Calculated properties

## cubic Sn2MnReO6 (space group Fm-3m), same cell size and shape as Pb2MnReO6
PBEsol results
remark: doubtful
near-Fermi-level density of states (DOS, window half-width ≈ 0.2 eV): 0.400 states/eV per atom
spin polarization near the Fermi level: -14.78 %
maximum local spin moment: 3.292 μ_B

## rhombohedral SrOsF6 (space group R-3m), same cell size and shape as BaOsF6
SCAN+rVV10 results
remark: doubtful: the run may have ended in a false, metastable or unconverged electronic or spin state
calculated bandgap energy: 0.00 eV

## tetragonal CClN (space group I4mm), pressure: 1.5 GPa
LDA results
electron effective mass m*: 1.22 m₀

## Ga6P2AsSb3 (space group P3m1)
PBEsol results
ΔHf: -0.17 eV/atom

## trigonal BeCd5S6 (space group P3m1)
PBEsol results
electron effective mass m*: 0.15 m₀

## hexagonal Ga4SiC4 (space group P6_3mc), (0001)-plane biaxial strain: +1.5%
PBE0 results
calculated direct band gap: 3.460 eV

## monoclinic Al3AsS3 (space group Cm)
evGW0@r2SCAN results
threshold energy for strong absorption (10 per micrometer): 4.917 eV
reflectivity R(λ = 589 nm): 15.66 %
index of refraction at 589 nm: 2.310
absorption index k at 589 nm: 0.000
index of refraction at 193 nm: 3.296
absorption index k at 193 nm: 1.433

## fluorite-type PtAl2 (space group Fm-3m), +1% uniaxial strain along [111]
HSE06 results
near-Fermi-level density of states (DOS, window half-width ≈ 0.2 eV): 0.320 states/eV per atom
mean Fermi velocity ⟨vF⟩: 12.24 10⁵ m/s
strain energy Es: 0.984 meV atom⁻¹
σ (uniaxial, tension positive): 1.428 GPa

## cubic TiRuRhIn (space group F-43m)
r²SCAN results
incompressibility: 205 GPa

## trigonal ReCl6 (space group P-31m), (0001)-plane biaxial strain: -1%
PBEsol+SOC results
near-Fermi-level density of states (DOS, window half-width ≈ 0.2 eV): 0.667 states/eV per atom
maximum local spin moment: 0.479 μ_B
maximum absolute local orbital moment: 0.140 μ_B

## GaAlBP3 (space group Cm)
LDA results
ΔHf: -0.34 eV/atom

## BaAu2P4 (space group Fddd)
HSE06 results
longest P bond length in the first coordination shell: 2.361 angstrom

## Cd4ZnHgSe5Te (space group Cm), +3% uniaxial strain along [001]
r²SCAN results
strain energy Es: 3.187 meV atom⁻¹
σ (uniaxial, tension positive): 1.252 GPa

## monoclinic C9H3Br2NO2S (space group C2/c)
HSE06+D3(BJ) results
electron effective mass m*: 6.73 m₀

## rhombohedral Ti2GeN (space group R-3m)
HSE06 results
ΔHf: -1.18 eV/atom

## monoclinic Sn2HfCl8 (space group C2/m)
rev-vdW-DF2 results
volume per atom: 28.5 Å³ per atom